DFT results

tantalum iridium antimonide Ta4Ir5Sb5 (space group I-4) | r2SCAN | frequency of the strongest IR mode 188 cm^-1 | IR intensity of the most intense mode 1468 km/mol | total IR intensity 3865 km/mol | max. polar LO freq. 232 cm^-1
6H-NiTlF3 | r2SCAN+U and HSE06 | frequency of the strongest IR mode 406 cm^-1 | IR intensity of the most intense mode 322 km/mol | total IR intensity 1209 km/mol | max. polar LO freq. 479 cm^-1
neodymium holmium sulfide NdHo3S6 (space group P21/m) | r2SCAN | frequency of the strongest IR mode 185 cm^-1 | IR intensity of the most intense mode 864 km/mol | total IR intensity 4914 km/mol | max. polar LO freq. 353 cm^-1
neodymium manganese gallium sulfide Nd3MnGaS7 (space group P63) | r2SCAN and HSE06 | frequency of the strongest IR mode 201 cm^-1 | IR intensity of the most intense mode 1366 km/mol | total IR intensity 5763 km/mol | max. polar LO freq. 396 cm^-1
MnSmSbO (space group P4/nmm) | r2SCAN and PBEsol+U | frequency of the strongest IR mode 327 cm^-1 | IR intensity of the most intense mode 1469 km/mol | total IR intensity 2821 km/mol | max. polar LO freq. 502 cm^-1
lanthanum scandium iridium oxide LaScIrO6 (space group P-31c) | r2SCAN and HSE06 | frequency of the strongest IR mode 402 cm^-1 | IR intensity of the most intense mode 3084 km/mol | total IR intensity 11824 km/mol | max. polar LO freq. 722 cm^-1
yttrium bismuth oxide Y3BiO7 (space group Cmcm) | r2SCAN | frequency of the strongest IR mode 252 cm^-1 | IR intensity of the most intense mode 1733 km/mol | total IR intensity 9127 km/mol | max. polar LO freq. 693 cm^-1
AgS2O7 (space group P-1) | r2SCAN and HSE06 | frequency of the strongest IR mode 1102 cm^-1 | IR intensity of the most intense mode 3532 km/mol | total IR intensity 9788 km/mol | max. polar LO freq. 1350 cm^-1
NaBa4CuO10C2 (space group I-42m) | r2SCAN | frequency of the strongest IR mode 1418 cm^-1 | IR intensity of the most intense mode 3069 km/mol | total IR intensity 10674 km/mol | max. polar LO freq. 1482 cm^-1
AgP15 (space group P-1) | r2SCAN+rVV10 and r2SCAN | frequency of the strongest IR mode 264 cm^-1 | IR intensity of the most intense mode 45.9 km/mol | total IR intensity 321 km/mol | max. polar LO freq. 474 cm^-1
kalicinite (KHCO3) | r2SCAN+rVV10 and r2SCAN | frequency of the strongest IR mode 2859 cm^-1 | IR intensity of the most intense mode 2840 km/mol | total IR intensity 5814 km/mol | max. polar LO freq. 3003 cm^-1
Na2Ge2S5 (space group Cmcm) | r2SCAN | frequency of the strongest IR mode 392 cm^-1 | IR intensity of the most intense mode 229 km/mol | total IR intensity 1891 km/mol | max. polar LO freq. 460 cm^-1
full-Heusler Fe2NbAl (space group Fm-3m) | r2SCAN | frequency of the strongest IR mode 245 cm^-1 | IR intensity of the most intense mode 4076 km/mol | total IR intensity 5309 km/mol | max. polar LO freq. 383 cm^-1
rubidium calcium hydride Rb2CaH4 (space group I4/mmm) | r2SCAN | frequency of the strongest IR mode 474 cm^-1 | IR intensity of the most intense mode 3507 km/mol | total IR intensity 11024 km/mol | max. polar LO freq. 1231 cm^-1
ScNiTeO6 (space group P42nm) | r2SCAN+U and HSE06 | frequency of the strongest IR mode 467 cm^-1 | IR intensity of the most intense mode 2697 km/mol | total IR intensity 7780 km/mol | max. polar LO freq. 762 cm^-1
SiS2 (space group P21/c) | r2SCAN+rVV10 and r2SCAN | frequency of the strongest IR mode 480 cm^-1 | IR intensity of the most intense mode 441 km/mol | total IR intensity 1137 km/mol | max. polar LO freq. 623 cm^-1
monoclinic MnSb2S4 (space group C2/m) | r2SCAN+rVV10 and PBEsol+U | frequency of the strongest IR mode 140 cm^-1 | IR intensity of the most intense mode 971 km/mol | total IR intensity 4384 km/mol | max. polar LO freq. 335 cm^-1
Ga3AsSe3 (space group Cm) | r2SCAN+rVV10 and r2SCAN | frequency of the strongest IR mode 283 cm^-1 | IR intensity of the most intense mode 247 km/mol | total IR intensity 1368 km/mol | max. polar LO freq. 307 cm^-1
silver copper sulfide Ag3CuS2 (space group I41/a) | r2SCAN | frequency of the strongest IR mode 213 cm^-1 | IR intensity of the most intense mode 266 km/mol | total IR intensity 717 km/mol | max. polar LO freq. 380 cm^-1
BaSrCa2Se4 (space group P2/m) | r2SCAN+rVV10 and r2SCAN | frequency of the strongest IR mode 137 cm^-1 | IR intensity of the most intense mode 413 km/mol | total IR intensity 1980 km/mol | max. polar LO freq. 249 cm^-1
GaSeS (space group P1) | r2SCAN+rVV10 and r2SCAN | frequency of the strongest IR mode 319 cm^-1 | IR intensity of the most intense mode 244 km/mol | total IR intensity 827 km/mol | max. polar LO freq. 421 cm^-1
In2SiS3 (space group P-1) | r2SCAN+rVV10 and r2SCAN | frequency of the strongest IR mode 493 cm^-1 | IR intensity of the most intense mode 613 km/mol | total IR intensity 2524 km/mol | max. polar LO freq. 579 cm^-1
β-BeLi2SiO4 | r2SCAN | frequency of the strongest IR mode 895 cm^-1 | IR intensity of the most intense mode 663 km/mol | total IR intensity 5331 km/mol | max. polar LO freq. 1068 cm^-1
VSrOF5 (space group Pbcm) | r2SCAN | frequency of the strongest IR mode 556 cm^-1 | IR intensity of the most intense mode 734 km/mol | total IR intensity 2825 km/mol | max. polar LO freq. 1101 cm^-1